Simulation summary

## dimerized Si(100) (2×1) with a single H chemisorbed on every dimer atom, one impact of a neutral 25 eV Ar atom, incident along the normal, aimed at a point 0.1 Å from the middle of the widest gap between the top atoms, on a line that passes 1.91 Å from Si 1.2 Å below the top and 0.15 Å from Si 2.5 Å below the top, slab at 0 K, at the moment of the greatest force on the projectile
r2SCAN results
remark: not checked against measurements; one trajectory, not a mean
potential energy (relative to the slab at rest and the projectile far away): 13.73 eV

## fluorinated monoclinic HfO2(-111), with 18.3 F per nm², one impact of a neutral 25 eV Ar atom, incident along the normal, aimed at a point 0.1 Å from the highest Hf atom, on a line that passes 0.54 Å from F 1.8 Å above the top and 0.10 Å from Hf at the top, slab at 0 K, at the moment of the greatest force on the projectile
r2SCAN results
remark: not checked against measurements; one trajectory, not a mean
potential energy (relative to the slab at rest and the projectile far away): 9.07 eV

## bare W(100) slab, one impact of a neutral 15 eV He atom, incident along the normal, on a line that passes 1.65 Å from W at the top and 1.80 Å from W at the top, slab at 0 K, at the moment of the greatest force on the projectile
r2SCAN results
remark: not checked against measurements; one trajectory, not a mean
potential energy (relative to the slab at rest and the projectile far away): 14.11 eV

## bare Pt(111) slab, one impact of a neutral 6.8 eV Xe atom, incidence angle 45° from the surface normal, impact parameters 0.88 and 1.29 Å to two top-layer Pt atoms, slab at 0 K, at peak force on the projectile
r²SCAN+rVV10 on r²SCAN geometries results
remark: not checked against measurements; one trajectory, not a mean
potential energy (relative to the slab at rest and the projectile far away): 3.01 eV

## graphite(0001), one impact of a neutral 14 eV Ar atom, incident at 45° from the normal, on a line that passes 2.00 Å from C at the top and 1.01 Å from C at the top, slab at 0 K, at the moment of the greatest force on the projectile
RPBE on r²SCAN geometries results
remark: not checked against measurements; one trajectory, not a mean
potential energy (relative to the slab at rest and the projectile far away): 5.68 eV